Q: What does GGA-PBEsol give for orthorhombic lead titanium tin oxide (Pb2TiSnO6) (Pmm2) (+2% biaxial strain in the (100) plane) (remark: doubtful)?
A: The harmonic average of the effective mass of holes over crystal directions is 0.630 m_0.

Q: What does rev-vdW-DF2 give for orthorhombic ordered PbS0.25Se0.75 (Pmm2) (started as Pmm2) (remark: doubtful)?
A: The harmonic average of the effective mass of holes over crystal directions is 0.124 m_0.

Task: estimate the GGA-PBE result for monoclinic HfSiO4 (P2_1/m) (remark: doubtful).
Answer: harmonic average of the effective mass of holes over crystal directions 2.284 m_0

Task: estimate the GGA-PBE result for trigonal B3PAsSb (P3m1).
Answer: harmonic average of the effective mass of holes over crystal directions 0.269 m_0, G_H 111.7 GPa, VRH-averaged elastic modulus E 258.1 GPa, C11 279.5 GPa and C12 49.71 GPa